Simulation summary

ZrSnSe4 (space group P-3m1), V_Se^× (site 2 of 4), supercell size: 36 atoms
functional: PBE+D3(BJ)
remark: doubtful: the moment doesn't fit the electron count, so bands are partly filled on this k-mesh
net spin moment of the cell: 0.996 μB
largest spin moment on one atom: 0.191 μB